DFT results

Formula	Symmetry	System	Method	Remark	Result
Σ37 (610)[001] symmetric tilt grain boundary in rock-salt MgO	-	-	PBEsol	from thin grains and few k-points, so it can be tenths of an eV off	computed bandgap 3.52 eV
Si	Fd-3m	ordered alloy with As on 1 of 16 Si sites, neutral Si15As cell of symmetry F-43m, in shear on (111) along [11-2], other stresses relaxed	r2SCAN	on a coarse k-mesh that may miss the band edges	E_g at the highest stress reached in r2SCAN (highest filled to lowest empty state, 0 if the impurity supplies carriers) 0.00 eV
strontium titanium oxide (SrTiO3)	Pm-3m, No. 221	cubic perovskite structure, in shear on (001) along [110], other stresses relaxed	HSE06 on r²SCAN geometries	in r2SCAN the structure is unstable, or nearly so, even before it's strained; on a coarse k-mesh that may miss the band edges	E_g at σ_max(r2SCAN) 1.44 eV
gallium arsenide (GaAs)	F-43m, No. 216	in tension along [221], other stresses relaxed	HSE06 on r²SCAN geometries	on a coarse k-mesh that may miss the band edges	E_g at σ_max(r2SCAN) 0.51 eV
C	Fd-3m	in uniaxial strain normal to (110), lateral lattice held	HSE06 on r²SCAN geometries	past the first instability in r2SCAN; on a coarse k-mesh that may miss the band edges	E_g at σ_max(r2SCAN) 0.66 eV
free-standing monolayer SnS (puckered)	-	-	r²SCAN+rVV10	-	computed bandgap 1.87 eV
O2 Si1	P3_121, No. 152	α-quartz structure, in tension along [0001], other stresses relaxed	r2SCAN	on a k-mesh that may miss the band edges	computed band gap at 40% tensile strain 2.06 eV; computed band gap at 42.5% tensile strain 1.66 eV; computed band gap at 45% tensile strain 1.27 eV
Ga2O3	C2/m	β-gallia-type structure, axes b < c < a, β = 104°, in hydrostatic tension	r2SCAN	on a k-mesh that may miss the band edges; past the first instability in r2SCAN	computed band-gap energy at a mean linear strain of 4% 2.02 eV; computed band-gap energy at a mean linear strain of 4.5% 1.92 eV; computed band-gap energy at a mean linear strain of 4.8% 1.87 eV